Calculated properties

ScPt2Si (010) in Cmcm, 14.6 Å thick layer; PBEsol; work function Φ 3.69 eV
SrPdIn4 in P21/m, (100) surface, 13.2 Å film; HSE06; work function Φ 3.46 eV
SrNiCuSi (11-20) in R3m, 4.0 Å thick layer; r²SCAN; work function Φ 3.32 eV
ScHfIrCu (110) in F-43m, 11.4 Å thick layer; rev-vdW-DF2; work function Φ 4.07 eV
Ni3Al in Pmmn, (001) surface, 4.3 Å film; PBEsol; work function Φ 4.89 eV
VPd3 in Pm-3m, (111) surface, 8.9 Å film; LDA (remark: doubtful); work function Φ 5.17 eV
Sc2Pd2Ga in Immm, (100) surface, 8.5 Å film; HSE06; work function Φ 4.06 eV
MnPt2Sn4 (10-11) in R-3m, 11.1 Å thick layer; r²SCAN; work function Φ 4.31 eV
Be6NiZn (11-20) in R-3m, 5.5 Å thick layer; r²SCAN; work function Φ 5.03 eV
Ca3Sn in P63/m, (10-11) surface, 12.4 Å film; HSEsol; work function Φ 3.27 eV
CaCu2Si in R-3m, (10-10) surface, 5.9 Å film; SCAN+rVV10; work function Φ 3.81 eV
InSn2, (001) film, about 7 Å thick, with Sb for the outermost Sn; vdW-DF3-opt1; work function Φ 4.67 eV